DFT results

Cu₄Y₃Ge₄ [Immm] / GGA-PBEsol / DOS near E_F (about ±0.4 eV): 0.241 states/eV per atom / Hill shear modulus: 75.51 GPa / Hill Young's modulus E_H: 184.5 GPa / Poisson's ratio (Hill): 0.222 / polycrystalline longitudinal sound velocity: 5.418 km/s / transverse sound velocity v_t of the polycrystalline aggregate: 3.240 km/s